DFT results

At the DFT (PBEsol) level, Pd₃Ru₂PtSi₃ in Amm2 shows a crystallographic density D_x of 10.57 g/cm^3, an avg. NN distance r_NN of 2.411 Å, a cell length a of 3.686 Å, a length of lattice vector b of 10.74 Å, a lattice constant c of 6.352 Å and an average distance from Ru to its 4 nearest neighbors of 2.390 Å. At the DFT (PBEsol) level, Cd3HgS4 in Cm shows a crystallographic density D_x of 5.531 g/cm^3, an avg. NN distance r_NN of 2.528 Å, a cell length a of 15.27 Å, a length of lattice vector b of 4.142 Å, a lattice constant c of 7.162 Å and an angle between the a and c axes of the conventional cell of 118.0 degrees. At the r2SCAN meta-GGA level, KNaIn₂Te₄ in I422 shows a crystallographic density D_x of 4.957 g/cm^3, an avg. NN distance r_NN of 3.035 Å, an average distance from K to its 10 nearest neighbors of 3.648 Å and an average distance from Na to its 10 nearest neighbors of 3.648 Å. According to DFT (PBE), TaTiCo6Al4 in Pmm2 has a crystallographic density D_x of 7.645 g/cm^3, an avg. NN distance r_NN of 2.521 Å, a cell length a of 2.948 Å, a length of lattice vector b of 5.821 Å, a lattice constant c of 8.739 Å and an average distance from Ti to its 8 nearest neighbors of 2.519 Å.